Simulation summary

formula	system	theory	remark	result
C5H4Et adsorbed on Ir(100)	slab area 1.86 × 10⁻¹⁴ cm² per cell	RPBE//rev-vdW-DF2	not checked against measurements; a forced packing, past saturation	mean formation energy per adsorbate (3.2 per nm², against CH4(g) and H2(g)) 7.75 eV; mean formation energy per adsorbate (3.8 per nm², against CH4(g) and H2(g)) 8.26 eV
adsorbed phosphorus atoms on the Al/Cu-terminated η2-CuAl(001) surface, indexed with b < c < a	slab area 1.23 × 10⁻¹⁴ cm² per cell	RPBE//rev-vdW-DF2	not checked against measurements; the surface itself rearranges	mean formation energy per adsorbate (6.5 per nm², against PH3(g) and H2(g)) -0.55 eV
an adlayer of CN on Al/Ru-terminated RuAl(110)	1.01 nm² cell	r2SCAN+rVV10//rev-vdW-DF2	not checked against measurements; lies above a mixture of thinner and denser layers in rev-vdW-DF2; the slab's lower magnetic state isn't used	mean formation energy per adsorbate (8.9 per nm², against CH4(g), NH3(g) and H2(g)) 2.40 eV